The initial uptake of HfCl4 after the inhibitor pyridine (100 Pa; a full layer wherever it stays) on bare Cu(111) versus AlN(0001), with NH2 on three in four of the top Al atoms and NH3 on the rest (precursor at 10 Pa) was studied in transition-state theory on rev-vdW-DF2//r²SCAN+rVV10 (no better than guessing on published processes) (remark: this method missed its lab check on sticking probabilities; first steps on ideal surfaces, not a film's selectivity; the limits are for a further step that takes 1 s or no time; this approach missed its lab check on selectivity; uptake on Cu(111) is rough), where its lower bound on the orders of magnitude by which uptake is faster on Cu(111) than on AlN at 150 °C equals -8.0, its lower bound on the orders of magnitude by which uptake is faster on Cu(111) than on AlN at 250 °C equals -8.6, its lower bound on the orders of magnitude by which uptake is faster on Cu(111) than on AlN at 350 °C equals -8.9, its upper bound for the uptake rate on Cu(111) relative to that on AlN, as log10, at 150 °C equals 0.8, its upper bound for the uptake rate on Cu(111) relative to that on AlN, as log10, at 250 °C equals 1.6 and its upper bound for the uptake rate on Cu(111) relative to that on AlN, as log10, at 350 °C equals 2.1.